Calculated properties

DFT-PBEsol predicts that Ga4InP2As3 (100) (space group I-4m2, No. 119) (4.0 Å film) has a surface energy of 0.59 J m⁻². DFT-r2SCAN gives Ga2Ca3O6 (101) (space group I4/mmm, No. 139) (7.4 Å film) a surface energy of 0.88 J m⁻². MS-PBEl gives the (100) surface of CaMgSb (space group I4/mmm) (4.4 Å film) (remark: doubtful: it includes the strain energy of another functional's geometry) a surface energy of 0.69 J m⁻². DFT (LDA) gives Ga3ZnY (100) (space group I4mm, No. 107) (12.5 Å film) (remark: doubtful: it includes the strain energy of another functional's geometry) a surface energy of 1.01 J m⁻². DFT-PBEsol gives Ir3Si (101) (space group I4/mcm, No. 140) (8.7 Å film) a surface energy of 2.62 J m⁻². r²SCAN+rVV10 predicts that In2Sr2O5 (100) (space group C2/m, No. 12) (9.6 Å film) has a surface energy of 0.84 J m⁻². DFT-HSE06 gives Ir2UGe2 (100) (space group P4/nmm, No. 129) (4.1 Å film) (remark: not the ground state; doubtful: it includes the strain energy of another functional's geometry) a surface energy of 1.45 J m⁻². DFT-HSE06 gives the (110) surface of Ba2GaSn6 (space group Fm-3m) (7.2 Å film) (remark: doubtful: it includes the strain energy of another functional's geometry) a surface energy of 0.35 J m⁻². r²SCAN+SOC gives Pt2Ir2La2P3 (100) (space group I-4m2, No. 119) (6.1 Å film) (remark: doubtful: it includes the strain energy of another functional's geometry) a surface energy of 1.55 J m⁻². PET-OMAD-S (machine-learned potential) gives the (010) surface of Bi3AsTe3 (space group P21/m) (4.3 Å film) a surface energy of 0.25 J m⁻². vdW-DF-cx predicts that Sn3TiSr (11-20) (space group P63/mmc, No. 194) (13.8 Å film) (remark: doubtful: it includes the strain energy of another functional's geometry) has a surface energy of 1.13 J m⁻². rev-vdW-DF2 gives ZnCaSrP2 (010) (space group Cmc21, No. 36) (8.0 Å film) (remark: doubtful: it includes the strain energy of another functional's geometry) a surface energy of 0.96 J m⁻². HSEsol gives In4Cu (001) (space group P4/nbm, No. 125) (17.3 Å film) (remark: doubtful: it includes the strain energy of another functional's geometry) a surface energy of 0.54 J m⁻². DFT-PBEsol gives the (100) surface of NpPd2Si2 (space group I4/mmm) (6.0 Å film) (remark: not the ground state) a surface energy of 1.82 J m⁻². r²SCAN+rVV10 predicts that Al2GaCa (001) (space group Pnma, No. 62) (16.9 Å film) (remark: doubtful: it includes the strain energy of another functional's geometry) has a surface energy of 1.06 J m⁻². DFT-r2SCAN gives GaZnAgSe3 (010) (space group Cm, No. 8) (10.0 Å film) a surface energy of 0.32 J m⁻². DFT-PBEsol gives Cu2MgSe2 (11-20) (space group R-3m, No. 166) (15.7 Å film) a surface energy of 0.53 J m⁻². SevenNet-0 (machine-learned potential) predicts that the (100) surface of Rb3NiO2 (space group P42/mnm) (12.5 Å film) has a surface energy of 0.16 J m⁻². DFT-HSE06 predicts that PtCo4Ir3 (110) (space group P4mm, No. 99) (3.7 Å film) (remark: doubtful: it includes the strain energy of another functional's geometry) has a surface energy of 2.30 J m⁻². PET-OMat-S (machine-learned potential) predicts that the (11-20) surface of ZrTiC2 (space group R-3m) (8.0 Å film) has a surface energy of 3.07 J m⁻². r²SCAN+rVV10 predicts that CoRu2Mo (11-20) (space group P-6m2, No. 187) (8.1 Å film) has a surface energy of 2.91 J m⁻². DFT (LDA) predicts that γ-cesium lead triiodide (001) (space group Pnma, No. 62) (8.8 Å film) (remark: doubtful: it includes the strain energy of another functional's geometry) has a surface energy of 0.16 J m⁻². MACE-MPA-0 (machine-learned potential) gives CuAu2Ca2 (100) (space group Immm, No. 71) (4.2 Å film) a surface energy of 0.75 J m⁻². r²SCAN+SOC gives the (110) surface of MgScAu2 (space group Fm-3m) (9.3 Å film) (remark: doubtful: it includes the strain energy of another functional's geometry) a surface energy of 1.15 J m⁻².